Q: What does PBEsol give for orthorhombic ordered LuAl0.5Ga0.5B4(010) (Amm2, No. 38) (film thickness 13.8 Å)?
A: The surface energy is 2.97 J/m².

As measured, In (I4/mmm) has a mean surface energy of 0.674 J/m² (high temperature, near melting point).
Task: estimate the PBEsol result for body-centered tetragonal In(001) (film thickness 11.3 Å) (remark: doubtful: the k-mesh, or the interpolation on it, may be too coarse).
Answer: surface energy 0.50 J/m²

Task: estimate the MACE-MPA-0+D3(BJ) (machine-learned potential) result for monoclinic LuAlGa2O6 (Cm, No. 8).
Answer: bulk modulus 140 GPa

Task: estimate the rev-vdW-DF2 result for a chlorine atom occupying a selenium lattice site (Cl_Se) in trigonal ordered W0.5Mo0.5Se0.5Te1.5 (P3m1, No. 156) (sublattice concentration 1/4).
Answer: lattice constant a 3.477 Å, lattice constant c 13.75 Å, mean distance from the doped site to its 3 nearest neighbours 2.523 Å and change in volume per atom -0.390 %

Task: estimate the PBEsol result for a selenium atom occupying a chlorine lattice site (Se_Cl) in a sheet of AlCl3 (in-plane strain εxx = εyy = +1%, 4.17% Se).
Answer: electron affinity 6.17 eV

Q: What does LDA give for orthorhombic IrRhO4 (Cmmm, No. 65)?
A: The theoretical band gap is 0.00 eV.

Q: What does rVV10 give for a chromium atom occupying a molybdenum lattice site (Cr_Mo) in hexagonal ordered W0.5Mo0.5STe (P-6m2, No. 187) ((0001) biaxial strain ε∥ = -1.6% (ordered-cell indexing), 1 of 4 sublattice sites)?
A: The lattice constant a is 3.344 Å, the lattice constant c is 13.37 Å, the mean distance from the doped site to its 6 nearest neighbours is 2.396 Å and the change in volume per atom is -0.527 %.

Q: What does LDA give for monoclinic ordered FeNiTlTe1.5S0.5 (C2, No. 5) (remark: not the ground state)?
A: The net moment is 0.45 μB per atom.

Task: estimate the PBE+D3(BJ) result for a two-dimensional (2D) nanosheet of monoclinic Mo3SSe3Te2 (Cm, No. 8) (2-layer).
Answer: cleavage energy 0.54 J/m²

Q: What does HSE06 give for trigonal Ge5Si(11-20) (P3m1, No. 156) (H-capped slab of thickness 4.0 Å)?
A: The electron affinity is 2.80 eV.

Q: What does PBEsol give for the (110) surface of rutile WO2 (P42/mnm) (10.5 Å film)?
A: The density of states within about 0.2 eV of the Fermi level is 0.352 states/eV per atom.

Q: What does PBEsol give for a neutral vacancy on the magnesium sublattice (V_Mg) in trigonal ordered Mg0.5Zn0.5Se (P3m1, No. 156) (36-atom supercell) (remark: doubtful: the moment doesn't fit the electron count, so bands are partly filled on this k-mesh)?
A: The net spin moment of the cell is 1.035 μB and the largest spin moment on one atom is 0.143 μB.

Q: What does SevenNet-l3i5 (machine-learned potential) give for monoclinic ordered Hf0.5Ti0.5H (Pm, No. 6)?
A: The energy of formation is -0.42 eV per atom.

Task: estimate the LDA result for a two-dimensional (2D) nanosheet of tetragonal FeSe (P4/nmm, No. 129) (4-layer) (remark: doubtful).
Answer: density of states within about 0.2 eV of the Fermi level 0.740 states/eV per atom

Q: What does PBE give for rhombohedral CoNiSi4(11-20) (R-3m, No. 166) (film thickness 7.5 Å)?
A: The density of states within about 0.2 eV of the Fermi level is 0.388 states/eV per atom.

Task: estimate the PBE0 result for neutral antisite arsenic on the antimony sublattice (As_Sb) in monoclinic Al3AsSb2 (Cm, No. 8) (30-atom supercell).
Answer: theoretical widest gap near the Fermi level 2.532 eV and theoretical gap between filled and empty levels 2.532 eV

Q: What does LDA give for the (001) surface of AuBe (P213) (11.6 Å film)?
A: The work function is 5.05 eV.

Task: estimate the PET-OMAD-S (machine-learned potential) result for trigonal ordered Sn0.5Ge0.25Si0.25(11-20) (P3m1, No. 156) (H-capped slab of thickness 8.4 Å).
Answer: surface energy relative to the bulk and H2 molecules 0.163 J/m²

Task: estimate the HSE06 result for a two-dimensional (2D) nanosheet of AlN.
Answer: electron affinity 2.08 eV

Q: What does vdW-DF-cx give for Cl substituting for S (next to 1 Hf and 2 Zr) in HfZrS4 (P2/m) (under +2% of biaxial strain in the (100) plane ({0001} on the underlying hexagonal axes), 1 in 16) (remark: doubtful: it includes the strain energy of another functional's geometry)?
A: The substitution energy is -0.25 eV.

Q: What does PBEsol give for a neutral F interstitial in Sc4InN5 (R-3m) (30-atom cell) (remark: doubtful)?
A: The net spin moment of the cell is 0.320 μB and the largest spin moment on one atom is 0.068 μB.

Experiment gives AlAs (F-43m) an ionisation energy of 6 eV.
Q: What does PBE give for the (11-20) surface of wurtzite AlAs (P63mc) (4.0 Å film)?
A: The ionization potential is 5.70 eV.

Task: estimate the r2SCAN result for monoclinic ordered Si0.75Ge0.25 (C2, No. 5).
Answer: mean distance from Ge to its 4 nearest neighbours 2.420 Å and mean distance from Si to its 4 nearest neighbours 2.397 Å

Q: What does HSE06@PBE give for Ga2AlPAs2 (P3m1)?
A: The theoretical smallest direct gap is 1.797 eV.